First-principles data

gas-phase reaction WF6 + Si(NH2)3 → WF5 + SiF(NH2)3, second reactant: a molecular model of a K centre, which is a threefold Si with an unpaired electron; surface modeled: silicon nitride; ωB97X-D3(BJ); Hirshfeld stockholder charge on the first product's tungsten atom: 0.94 e; new Si–F bond length in the second product: 1.61 Å; Mayer bond index for the Si-F bond formed in the second product: 1.09; net charge on Si in the second product from Hirshfeld population analysis: 0.50 e
rutile TiO<sub>2</sub> with 2 La_Ti and 2 H_i per 8-f.u. cell, lowest arrangement found, stress-free, space group P-1, the ideal rutile cell's axes a ≤ b, single domain at 0 K and fixed strain; r²SCAN+rVV10 with PBEsol's Born charges and ε∞ (remark: this method missed its lab check; the rutile cell is probably only metastable; the rutile cell is partly reconstructed; functionals disagree on whether it's polar; undoped rutile TiO2 comes out much too soft); dielectric constant along c between fields of ±1 MV/cm: 103; change in c-axis polarization from 0 to 1 MV/cm: 9.00 μC/cm2; dielectric energy density at an applied field of 1 MV/cm in the c direction: 4.03 J/cm³
bare C54-TiSi2(001), F atom (bonded to Ti of the surface; one of 2 alike) of reacted NF3 (split into N (on Si and Ti), F (on Si) and 2 × F (on Ti)), coverage 0.64 per nm²; r²SCAN on r²SCAN+rVV10 geometries (remark: the thin slab distorts; the surface is metastable, as it has a lower form; other products may be lower); Bader effective charge of fluorine in the ground state: -0.67 e; QTAIM charge of F in the presence of the core hole, including the hole's charge: 0.00 e; change in adsorbate Bader electron population from the ground state to the core-hole state (overestimates electron transfer): 0.38
NiAl (space group Pm-3m), Ag migration by the vacancy mechanism, on Ni's site, paired with a vacancy of Ni; RPBE on r²SCAN geometries (remark: not checked against measurements; an upper bound; activation energies built on it missed their lab check); 3D migration barrier: 2.40 eV; highest transition-state energy among the impurity hops, referenced to the ground-state impurity–vacancy complex: 1.77 eV